DFT results

According to DFT-LDA, an antiparallel bilayer of GaS on H-MoTe2 in AbA AccA stacking (site letters run upward, cations lowercase and anions uppercase, layers constrained to equal in-plane lattice constants) (remark: not checked against measurements) has an energy relative to AbA BaaB stacking of 66.73 meV per unit cell, a van der Waals gap (distance between facing atomic planes) of 3.921 Å and an electrostatic potential difference (vacuum above minus vacuum below) of -1.2 mV.

According to r²SCAN+rVV10, a bilayer of GaSe-type Ga2SSe (Se-Ga-Ga-S from the bottom) on H-MoTe2 with its upper layer shifted 7/12 of the cell's long diagonal from AbA AccA stacking (sites lettered from the bottom, anions in capitals, strained to a common lattice, AbA BaaB is at 1/3) (remark: not checked against measurements) has an energy relative to AbA BaaB stacking of 20.20 meV per unit cell, a van der Waals gap (distance between facing atomic planes) of 3.570 Å and an electrostatic potential difference (vacuum above minus vacuum below) of -160.1 mV.

According to r²SCAN+rVV10, an antiparallel bilayer of GaSe-type AlS on H-MoTe2 with its upper layer shifted 5/6 of the cell's long diagonal from AbA AccA stacking (sites lettered from the bottom, anions in capitals, strained to a common lattice, AbA BaaB is at 1/3) (remark: not checked against measurements) has an energy relative to AbA BaaB stacking of 43.30 meV per unit cell, a van der Waals gap (distance between facing atomic planes) of 3.803 Å and an electrostatic potential difference (vacuum above minus vacuum below) of 56.8 mV.